Mg<sub>2</sub>MnCu<sub>3</sub> (space group R3m); DFT (r2SCAN); enthalpy of formation: 0.00 eV/atom
MgRhPdH<sub>5</sub> (space group P4mm); DFT (r2SCAN); enthalpy of formation: -0.18 eV/atom
LaAgO<sub>2</sub> (space group Pnnm); r2SCANh; enthalpy of formation: -2.26 eV/atom
Ti<sub>2</sub>Be<sub>3</sub>P (space group P6<sub>3</sub>/mmc), spin-unpolarized; DFT (r2SCAN); enthalpy of formation: -0.51 eV/atom